Formula	Theory	Size of the barrier's strain [%]
cation-first junction between InAs and underlying Al$_3$GaSb$_4$ held at −1% strain	DFT (PBEsol)	0.0323
Al4AsSb3 on In2PAs at +0.45% strain, anion first	DFT (PBEsol)	0.461
cation-first junction between MgZnCd$_2$Se$_4$ and underlying InAs held at +0.9% strain	DFT (PBEsol)	3.51
cation-first junction between GaInAsSb and underlying GaInAs$_2$ held at −1% strain	DFT (PBEsol)	4.59
GaInP2 on GaAs at −0.8% strain, cation first	DFT (PBEsol)	0.765
cation-first junction between In$_4$P$_3$As and underlying GaInAs$_2$ held at +0.25% strain	DFT (PBEsol)	0.709
anion-first In$_2$PAs/AlGaSb$_2$ interface with AlGaSb$_2$ under −1% strain	DFT (PBEsol)	1.52
cation-first junction between Al$_3$InAsSb$_3$ and underlying Ga$_3$InSb$_4$ held at −2.2% strain	DFT (PBEsol)	0.875
cation-first junction between AlIn$_3$As$_3$Sb and underlying AlGa$_3$Sb$_4$ held at +1% strain	DFT (PBEsol)	1.47
anion-first GaInAs$_2$-on-Ga$_3$InAs$_4$ heterostructure containing Zn–S pairs at a strain of −1%	DFT (PBEsol)	2.80
cation-first junction between AlAs and underlying GaAs held at +0.5% strain	DFT (PBEsol)	0.234
anion-first GaInAs$_2$/Ga$_2$AsSb interface with Ga$_2$AsSb under +0% strain	DFT (PBEsol)	0.213
AlGa3As4 on Ga3InAs4 at −1% strain, cation first	DFT (PBEsol)	0.800
SiGe on +1.5% strained Si with Al–P pairs	DFT (PBEsol)	0.702
anion-first CdS/Ga$_3$InAs$_4$ interface with Ga$_3$InAs$_4$ under +0.8% strain	DFT (PBEsol)	0.191
cation-first junction between GaInAs$_2$ and underlying Ga$_4$As$_3$Sb held at +0% strain	DFT (PBEsol)	1.71
cation-first junction between Cd$_2$STe and underlying GaSb held at +0% strain	DFT (PBEsol)	0.731
cation-first junction between AlInAs$_2$ and underlying AlGa$_3$Sb$_4$ held at +0% strain	DFT (PBEsol)	4.12
cation-first junction between AlIn$_3$As$_4$ and underlying GaAs held at −0.5% strain	DFT (PBEsol)	5.89
cation-first junction between Ga$_3$InAs$_4$ and underlying GaAs held at −0.5% strain	DFT (PBEsol)	2.34
cation-first junction between Cd$_4$S$_3$Te and underlying Ga$_3$InAs$_3$Sb held at −1.5% strain	DFT (PBEsol)	3.34
cation-first junction between CdS and underlying InAs held at +0.8% strain	DFT (PBEsol)	5.35
cation-first junction between GaInPSb and underlying InAs held at −1.5% strain	DFT (PBEsol)	0.149
AlSb on AlGa3Sb4 at −1.6% strain, cation first	DFT (PBEsol)	2.15
Si$_5$Ge$_3$/SiGe$_3$ heterostructure (ε = −2% in SiGe$_3$)	DFT (PBEsol)	0.397
ZnCdSe2 on GaInAs2 at +0.25% strain, cation first	DFT (PBEsol)	0.524
cation-first junction between In$_4$PAs$_3$ and underlying Al$_3$GaSb$_4$ held at −1% strain	DFT (PBEsol)	0.833
Ge on GaAs at −0.5% strain, anion first	DFT (PBEsol)	0.763
AlInAs2 on GaAs at −1% strain, cation first	DFT (PBEsol)	4.72
anion-first AlGaAs$_2$/GaAs interface with GaAs under −0.4% strain	DFT (PBEsol)	0.532
anion-first Al$_4$AsSb$_3$/InSb interface with InSb under −1% strain	DFT (PBEsol)	6.90
Si on GaAs at −1% strain, cation first	DFT (PBEsol)	3.12